Computed values

compound & space group & theory & remark & electron effective mass m* [mₑ] \\
\hline
Sc2NbSbO8 & Cm & r2SCAN meta-GGA & doubtful & 1.91 \\
Sr2TiSnO6 & P4mm & TPSS & - & 2.95 \\